Simulation summary

Task: estimate the r²SCAN result for hexagonal AcCl₃ in P6₃/m, No. 176.
Answer: average electron effective mass 0.89 m0

Q: What does MACE-MPA-0+D3(BJ) (machine-learned potential) give for monoclinic InGa₅P₆ in Cm, No. 8?
A: The bulk modulus is 84 GPa.